Calculated properties

With r2SCAN ΔSCF, we obtain for an In atom (neighbours O at 2.05, 2.06, 2.08, 2.21 and 2.35 Å; nearest metal In at 3.01 Å; 2.61 Å from the defect) at interstitial H (charge +1; as a hydroxyl; nearest metals In at 2.6 Å, In at 2.6 Å, In at 3.0 Å, In at 3.4 Å and In at 3.4 Å) in amorphous In-Ga oxide (In:Ga = 1:1) (remark: not checked against measurements; a learned potential made the glass; without the cell's charged background, about 0.2 eV higher per unit of positive charge) a ΔE_B(In 3d) with respect to the pristine-film In average of -0.02 eV.
Calculations on a single oxygen vacancy near the interface between (100)-oriented orthorhombic HfO2 and the amorphous Al2O3 beneath it (at a depth of 3.9 Å in amorphous Al2O3 from interface 2, 3-fold coordinated by Al) with HSE06 hybrid DFT (remark: one site in one model; a metastable level; a nearby site is lower; a lower state of another sort isn't counted; includes a wider rearrangement of the stack; not converged with the cell's size; a lower structure may be missing; this method missed its lab check; includes rebonding) yield a frozen-geometry +1 → +2 transition level above the valence-band top of orthorhombic HfO2 of 1.99 eV, a structural relaxation energy after vertical charging, q = +1 to q = +2 of 2.74 eV and a total mass-weighted displacement, +2/+1 of 14.7 amu^½ Å.
Calculations on the etch step *GaF + HCl(g) → *GaF-Cl + H (on 1 N) (HCl splitting its H-Cl bond) on (10-10) face of GaN with one F adsorbed on each topmost Ga site and one H on each topmost N site (0.99 nm² supercell) with r2SCAN+rVV10 yield a calculated thin-slab bandgap (before the etch step, surface states included) of 2.89 eV, a calculated electronic band gap of the thin slab in the transition structure, with surface states included of 2.89 eV and a calculated band gap of the thin slab with adsorbed products, including surface states of 2.88 eV.
Calculations on a single Nb_Al defect 5.7 Å beneath the Al-terminated NiAl(100) surface with rev-vdW-DF2 (remark: this method missed its lab check on pure metals; the clean slab may be magnetic) yield a substitutional energy of Nb at the Al site (μ_Nb and μ_Al from the pure solids) of 1.65 eV.
Calculations on interstitial-type In defect near the boundary of non-crystalline Al2O3 on non-crystalline InGaZn4O7 (4.5 Å into the amorphous Al2O3 from interface 2, bonded to 6 O at charge +3, bonded to 1 Al + 1 O at charge +1) with HSE06 hybrid DFT (remark: one site in one model; one charge is only metastable; this method missed its lab check) yield an E_t − E_v (+3/+1), a-Al2O3 of 2.97 eV, a trap depth below the conduction band of amorphous Al2O3, +3/+1 transition of 2.47 eV, an E_t − E_v (+2/+1), a-InGaZn4O7 of 2.58 eV, a trap depth below the conduction band of amorphous InGaZn4O7, +2/+1 transition of -0.11 eV, an E_t − E_v (+2/+1), a-Al2O3 of 2.43 eV and a trap depth below the conduction band of amorphous Al2O3, +2/+1 transition of 3.01 eV.
With HSE06 hybrid DFT, we obtain for C substituting for O (CO) in c-In2O3 (total magnetic moment 0 μB for q = +6 and 1 μB for q = +5) (remark: it has rearranged away from the named sites; one charge is never the lowest (negative U); an unsure charge correction; such energies were too low in their lab check) a vertical photoionization energy for electron emission from charge state +5 of 1.74 eV.
Calculations on the Zn–Mg complex (ZnAl–MgAl) in corundum (Al2O3) (charge +1, spin 3/2, about C1 symmetry, nucleus: O with 3 Al at 1.87 to 2.06 Å and 1 Mg at 2.33 Å, with the most spin) with DD-PBE0 on HSE06 geometries yield an isotropic ¹⁷O hyperfine constant A_iso of -18.8 MHz, an electron–nuclear dipolar coupling constant T for ¹⁷O (A∥ = A_iso + 2T) of -40.0 MHz, a quadrupolar coupling constant χ of oxygen-17 of -13.4 MHz and a site spin magnetisation (Voronoi-cell integration) of 0.774 electrons.
With HSE06 hybrid DFT, we obtain for B on C's site next to Sn on C's site in C in Fd-3m (charge 0, spin 1/2, about C3v symmetry, nucleus: C with 4 C at 1.52 to 1.55 Å, 5.47 Å from the atom with the most spin, mean of 3 alike) a carbon-13 contact hyperfine coupling of 4.07 MHz, a dipolar part of the ¹³C hyperfine interaction, (A∥ − A_iso)/2 of 0.82 MHz, a site spin magnetisation (Voronoi-cell integration) of 0.005 electrons, a s-orbital spin population in the atom's PAW sphere of 0.001 electrons and a p-orbital spin population in the atom's PAW sphere of 0.003 electrons.
Calculations on the reaction Co(iPr-amd)2(g) + 2 BH3(g) → Co(s) + 2 BH2N(C(CH3)(NCH(CH3)2))(CH(CH3)2)(g) + H2(g) (iPr-amd: N,N'-diisopropylacetamidinate) with r2SCAN+rVV10//rev-vdW-DF2 (remark: this method missed its lab check, putting depositions too far uphill) yield a reaction energy without zero-point or thermal corrections of -4.17 eV, a Gibbs reaction energy at 200 °C, all gases at 1 bar each of -4.13 eV, a Gibbs reaction energy at 300 °C, all gases at 1 bar each of -4.13 eV and a Gibbs reaction energy at 400 °C, all gases at 1 bar each of -4.13 eV.
With r2SCAN+rVV10, we obtain for the etch step O2(g) → O (on 1 Mo and 1 S) + O (on 3 Mo) (O2 breaking its O-O bond) on monolayer MoS2 with top-side S vacancies at one per 16 top S sites (1.40 nm² supercell) a scissile O–O bond length in the transition-state geometry of 1.90 Å and a lower limit on the imaginary-mode frequency ν_i at the saddle point of 482 cm-1.
With HSE06 on r2SCAN geometries, we obtain for a Zn atom (bonded to 4 O; 3.34 Å from the defect) at interstitial H (charge -1; as a hydroxyl; nearest metals Zn at 2.5 Å, In at 2.5 Å, Zn at 2.6 Å, In at 2.7 Å and Zn at 2.7 Å) in amorphous In-Zn oxide (In:Zn = 1:3) (remark: such values missed their lab check; a learned potential made the glass; it may ionize in a larger cell; metals trap two of the electrons, and in HSE06 such forms are almost never as stable as charge +1) a ⁶⁷Zn quadrupole coupling C_Q (eQV_zz/h) of 37.1 MHz.
Calculations on the N–B complex (NO–BSi) in Si2N2O in Cmc21, No. 36 (lowest-energy configuration for each charge state) with r2SCAN meta-GGA (remark: the supercell may bias an open shell's anisotropy; not checked against measurements) yield a sensitivity of the defect formation energy to biaxial tensile strain in the (001) plane, charge state +1, electron chemical potential at the VBM of 10 meV/% and a dE_f/dε (uniaxial stress ∥ [100], tensile ε > 0, q = +1, E_F = E_VBM) of 21 meV/%.